Simulation summary

* Tl3Mg (space group No. 194), ε_[11-20] = +3%, uniaxial: DFT-LDA density of electronic states g(E) within roughly 0.2 eV on either side of the Fermi level 0.450 states/eV per atom, E(ε) − E(0) -0.308 meV/atom, uniaxial tensile stress (negative in compression) 0.048 GPa
* MgPtAs2 (space group No. 160): DFT-LDA density of electronic states g(E) within roughly 0.2 eV on either side of the Fermi level 0.544 states/eV per atom, ⟨vF⟩ 5.057 10⁵ m/s
* ReSSe (space group P-6m2): GGA-PBEsol density of electronic states g(E) within roughly 0.2 eV on either side of the Fermi level 0.863 states/eV per atom
* ZrTiS3Se (space group No. 156), ε_[11-20] = +1%, uniaxial: DFT-LDA density of electronic states g(E) within roughly 0.2 eV on either side of the Fermi level 0.199 states/eV per atom